BaAsSe3 (P21/c)
functional: r²SCAN+rVV10
calculated energy band gap: 1.38 eV